MS-B86bl run on Rb3NiO2 [P42/mnm], spins alternating (001) planes finished: calculated minimum vertical band gap = 0.927 eV
PET-OMat-S (machine-learned potential) run on antiperovskite La3InN [Pm-3m], +4.5% biaxial strain in the (001) plane finished: wavenumber of the lowest-lying optical phonon at the Brillouin zone centre (negative if imaginary) = 66.48 cm⁻¹
r²SCAN run on orthorhombic TaNiSi3 [#65] finished: formation energy per atom = -0.16 eV per atom
r²SCAN run on orthorhombic Cs2SeS2 [#36] finished: volume per atom = 35.8 A^3/atom